crystal; space group; system; theory; calculated band gap [eV]; measured
Cr2Te2BrI; Pmm2; ferromagnetic (110) sheets with alternating magnetization; HSE03; 0.56; -
CsCl-type MgO; -; -; DD-RSH-CAM; 5.73; MgO (Fm-3m): band gap 8.0 eV (probably optical gap)